Computed values

formula	symmetry	system	theory	remark	relaxed cleavage energy (sum over both faces) [J/m²]
Ir	Fm-3m, no. 225	(111) cleavage with Si replacing Ir atoms at the fracture plane, Γ_Si = 3.91 nm⁻² (1 per 4 primitive 2D cells), cell charge q = 0, cleaved between atomic planes spaced by 2.22 Å	r2SCAN	not checked against measurements	4.63